First-principles data

Tl2SeBr2Cl4 (I4/m) was studied in r2SCAN+rVV10, where its bulk elastic modulus equals 23 GPa.

Nb2ZrC2 (Immm) was studied in DFT (r2SCAN), where its bulk elastic modulus equals 204 GPa.